A nearest-neighbor H_i–Al_Zr pair in ZrHfO4 (Pc) (polar orthorhombic phase, Hf and Zr in alternate (001) planes, charge -1, spin 1/2, about C1 symmetry, nucleus: Zr with 7 O at 2.09 to 2.48 Å, with the most spin) was studied in r2SCAN on HSE06 geometries (remark: this charge is never the stable one), where its net spin on the atom (in its Voronoi cell) equals 0.424 electrons.
A nearest-neighbor F_i–V_Ge pair in diamond-cubic Ge (at the measured lattice, charge -1, spin 1, about Cs symmetry, nucleus: Ge with 4 Ge at 2.45 to 2.47 Å, 4.17 Å from the atom with the most spin, mean of 2 alike) was studied in HSE06 (remark: the ground state is unsure; probably depends on the cell's size), where its net spin on the atom (in its Voronoi cell) equals 0.035 electrons, its net s spin on the atom (in its PAW sphere) equals 0.005 electrons, its net p spin on the atom (in its PAW sphere) equals 0.016 electrons and its net d spin on the atom (in its PAW sphere) equals 0.001 electrons.
Within r2SCAN on HSE06 geometries, La on Hf's site next to Ta on Hf's site in HfO2 (Pca21) (charge -3, spin 1/2, about C1 symmetry, nucleus: Hf with 7 O at 2.05 to 2.20 Å, 3.44 Å from the atom with the most spin) (remark: the electron may be partly the host's own) is found to have a net spin on the atom (in its Voronoi cell) of 0.009 electrons.
A nearest-neighbor Si_C–Mg_Si pair in 4H-SiC (P6_3mc) (4H polytype, charge +3, spin 1/2, on the quasi-cubic site of C and the quasi-cubic site of Si, about Cs symmetry, nucleus: C with 4 Si at 1.91 to 1.93 Å and 1 Mg at 2.52 Å, 1.91 Å from the atom with the most spin, mean of 2 alike) was studied in r2SCAN on HSE06 geometries, where its net spin on the atom (in its Voronoi cell) equals 0.033 electrons.
A nearest-neighbor Te_Si–Te_Si pair in Si-I (charge +1, spin 1/2, about C3v symmetry, nucleus: Te with 3 Si at 2.57 Å, part of the defect, 4.18 Å from the atom with the most spin) was studied in DD-PBE0 on HSE06 geometries (remark: probably depends on the cell's size), where its net spin on the atom (in its Voronoi cell) equals 0.015 electrons.
Within r2SCAN on HSE06 geometries, a nearest-neighbor Ti_Zr–Hf_Zr pair in monoclinic ZrO2 (P2_1/c) (charge -1, spin 1/2, about C1 symmetry, nucleus: Hf with 7 O at 2.07 to 2.26 Å, part of the defect, 3.43 Å from the atom with the most spin) is found to have a net spin on the atom (in its Voronoi cell) of 0.000 electrons.
A nearest-neighbor V_O–Al_La pair in A-La2O3 (charge +1, spin 1/2, on the O site with 6 La at a mean 2.73 Å, about Cs symmetry, nucleus: La with 6 O at 2.34 to 2.70 Å, with the most spin) was studied in PBEsol on HSE06 geometries, where its net spin on the atom (in its Voronoi cell) equals 0.173 electrons.